Computed values

## V₂Al₃ (space group P4/m)
r2SCAN results
volume per atom: 14.2 A^3/atom

## NiPdPt₄ (space group P4/mmm)
r2SCAN results
volume per atom: 14.5 A^3/atom